Simulation summary

Calculations on a (100)-oriented intermetallic Au<sub>5</sub>Ag<sub>2</sub>Al surface (#55) (slab thickness = 8.4 Å) with HSE (remark: doubtful: it includes the strain energy of another functional's geometry) yield an E<sub>surf</sub> of 0.94 J/m².
With HSE, we obtain for the (100) surface of Hg5S2Te3 (I-4m2) (6.7 Å film) (remark: doubtful: it includes the strain energy of another functional's geometry) an E<sub>surf</sub> of 0.15 J/m².
With DFT-LDA, we obtain for a (010)-oriented intermetallic IrRh surface (#59) (slab thickness = 11.4 Å) an E<sub>surf</sub> of 3.53 J/m².
Calculations on a (010)-oriented intermetallic CaCuBi surface (#62) (slab thickness = 6.9 Å) with GGA-PBEsol yield an E<sub>surf</sub> of 0.79 J/m².
With r²SCAN, we obtain for the (100) surface of HfGeO4 (I41/amd) (10.0 Å film) an E<sub>surf</sub> of 1.03 J/m².
Calculations on a (11-20)-oriented intermetallic BaRhZn<sub>2</sub> surface (#160) (slab thickness = 6.5 Å) with r²SCAN yield an E<sub>surf</sub> of 0.80 J/m².
Calculations on the (100) surface of Mg6AuZn (I4/mmm) (4.6 Å film) with vdW-DF-C09 (remark: doubtful: it includes the strain energy of another functional's geometry) yield an E<sub>surf</sub> of 1.08 J/m².
With HSE, we obtain for a (10-10) slab of magnesium cadmium zinc sulfide MgCdZnS<sub>3</sub> (#186) (slab thickness = 10.3 Å) an E<sub>surf</sub> of 0.73 J/m².
Calculations on a (100)-oriented CdZn<sub>4</sub>Se<sub>4</sub>Te surface (#119) (slab thickness = 8.2 Å) with PBEsol+D3(BJ) (remark: doubtful: it includes the strain energy of another functional's geometry) yield an E<sub>surf</sub> of 0.67 J/m².
With HSE, we obtain for the (110) surface of CuGe3As4 (Pmn21) (10.4 Å film) (remark: doubtful: it includes the strain energy of another functional's geometry) an E<sub>surf</sub> of 0.41 J/m².
With HISS, we obtain for a (100)-oriented intermetallic MnFe<sub>3</sub>Co surface (#44) (slab thickness = 4.8 Å) (remark: doubtful: it includes the strain energy of another functional's geometry) an E<sub>surf</sub> of 1.09 J/m².
With EAM (force field), we obtain for a (100)-oriented intermetallic Ta<sub>3</sub>Mo<sub>5</sub> surface (#107) (slab thickness = 9.0 Å) an E<sub>surf</sub> of 2.14 J/m².
Calculations on the (110) surface of Mg3HfAu4 (P4/mmm) (9.1 Å film) with r2SCAN+SOC (remark: doubtful: it includes the strain energy of another functional's geometry) yield an E<sub>surf</sub> of 1.11 J/m².
With r²SCAN, we obtain for a (100) slab of tantalum arsenide Ta<sub>3</sub>As (#82) (slab thickness = 12.9 Å) an E<sub>surf</sub> of 2.41 J/m².
Calculations on a (001)-oriented intermetallic YNiGa<sub>2</sub> surface (#63) (slab thickness = 9.9 Å) with PET-OMat-S (machine-learned potential) yield an E<sub>surf</sub> of 1.35 J/m².
With r²SCAN, we obtain for a (001)-oriented intermetallic CaAuIn<sub>2</sub> surface (#63) (slab thickness = 11.3 Å) an E<sub>surf</sub> of 1.00 J/m².
Calculations on a (010)-oriented Ga<sub>3</sub>NP<sub>2</sub> surface (#44) (slab thickness = 16.4 Å) with HSEsol (remark: doubtful: it includes the strain energy of another functional's geometry) yield an E<sub>surf</sub> of 0.97 J/m².
Calculations on a (11-20)-oriented Na<sub>2</sub>Nb<sub>2</sub>Se<sub>3</sub>S surface (#156) (slab thickness = 3.5 Å) with GGA-PBEsol yield an E<sub>surf</sub> of 0.82 J/m².
With r²SCAN, we obtain for the (11-20) surface of Cu2AsCl (P3m1) (5.0 Å film) an E<sub>surf</sub> of 0.20 J/m².
Calculations on a (100)-oriented intermetallic Co<sub>2</sub>NiAl surface (#119) (slab thickness = 9.1 Å) with GGA-PBEsol yield an E<sub>surf</sub> of 2.57 J/m².
With HSE, we obtain for a (110)-oriented BeCN<sub>2</sub> surface (#122) (slab thickness = 13.6 Å) an E<sub>surf</sub> of 0.23 J/m².
Calculations on a (0001)-oriented D024 TiPt<sub>3</sub> surface (slab thickness = 6.7 Å) with HSE (remark: doubtful: it includes the strain energy of another functional's geometry) yield an E<sub>surf</sub> of 2.08 J/m².
Calculations on a (100)-oriented intermetallic Mg<sub>2</sub>ScCu surface (#139) (slab thickness = 8.9 Å) with HSE (remark: doubtful: it includes the strain energy of another functional's geometry) yield an E<sub>surf</sub> of 1.07 J/m².
With DFT-LDA, we obtain for a (110)-oriented intermetallic ScVFe<sub>2</sub> surface (#123) (slab thickness = 10.3 Å) (remark: doubtful: it includes the strain energy of another functional's geometry) an E<sub>surf</sub> of 2.41 J/m².
Calculations on a (100)-oriented ZrCuSiP surface (#129) (slab thickness = 5.3 Å) with DFT-LDA (remark: doubtful: it includes the strain energy of another functional's geometry) yield an E<sub>surf</sub> of 2.33 J/m².
Calculations on the (11-20) surface of Ta2MoCrN4 (P-6m2) (4.2 Å film) with PET-OMat-S (machine-learned potential) yield an E<sub>surf</sub> of 2.08 J/m².
Calculations on a (110)-oriented MnP-type NiGe surface (slab thickness = 5.8 Å) with MACE-MPA-0 (machine-learned potential) yield an E<sub>surf</sub> of 1.38 J/m².
Calculations on the (100) surface of HfPt3Pd4 (Immm) (9.8 Å film) with HSE (remark: doubtful: it includes the strain energy of another functional's geometry) yield an E<sub>surf</sub> of 1.91 J/m².
Calculations on a (100)-oriented intermetallic WPt<sub>3</sub> surface (#59) (slab thickness = 4.5 Å) with EAM (force field) yield an E<sub>surf</sub> of 1.97 J/m².
With HSE, we obtain for the (11-20) surface of ZnAlAsSe (R3m) (6.0 Å film) an E<sub>surf</sub> of 0.63 J/m².
With vdW-DF-C09, we obtain for the (10-10) surface of Ca2HfIr3 (P63/mmc) (4.9 Å film) (remark: doubtful: it includes the strain energy of another functional's geometry) an E<sub>surf</sub> of 1.84 J/m².
With HSE, we obtain for the (110) surface of VNi5 (C2/m) (12.5 Å film) (remark: doubtful: it includes the strain energy of another functional's geometry) an E<sub>surf</sub> of 2.60 J/m².